compound & symmetry & method & remark & enthalpy of formation [eV/atom] \\
\hline
Ta4Ru5Zn intermetallic & P4/mmm & vdW-DF3-opt1 & doubtful: it includes the strain energy of another functional's geometry & -0.34 \\